{"compound": "Ca5YAu6", "space_group": "Immm", "method": "r²SCAN", "density of states at the Fermi level with spin-orbit coupling [per eV per atom]": 0.61}
{"compound": "Mg5Ga4Al4", "space_group": "I4/m", "method": "r²SCAN", "E_f [eV/atom]": -0.1}
{"compound": "Fe3RhAs4", "space_group": "Pm", "method": "r²SCAN", "d_NN(Fe–As) [Å]": 2.35, "d_NN(Rh–As) [Å]": 2.44}
{"compound": "Ca3Pd2As4", "space_group": "C2/m", "method": "r²SCAN", "imaginary part of the interband dielectric function at 3 eV": 11, "imaginary part of the interband dielectric function at 5 eV": 7.5}
{"compound": "TlCdBr2F", "space_group": "P21/m", "method": "r²SCAN+rVV10", "in-plane m_e* [m0]": 0.39, "electron effective mass m_n* (density of states) [m0]": 1.2, "effective density of states in the conduction band at 300 K [cm⁻³]": 3.3e+19, "CB1–CB2 separation [eV]": 0.19, "m_h* [m0]": 2.2, "intralayer hole effective mass [m0]": 1.6}
{"compound": "KFePt3O8", "space_group": "Cm", "method": "r²SCAN", "electron effective mass at 19° from the a axis [m0]": 6.9, "electron effective mass at 19° from c* [m0]": 12, "electron m* (∥ b) [m0]": 13}
{"compound": "C28H40B2N8Ni", "space_group": "P-1", "method": "r²SCAN+rVV10", "average Bader volume per N atom [Å3]": 10.4, "average Bader volume per H atom [Å3]": 6.6, "average Bader volume per Ni atom [Å3]": 10.9, "average Bader volume per B atom [Å3]": 2.0, "average Bader volume per C atom [Å3]": 9.4}
{"compound": "Pd5Sb", "space_group": "C2/m", "method": "r²SCAN", "average Pd Bader charge [e]": -0.15, "average Sb Bader charge [e]": 0.75}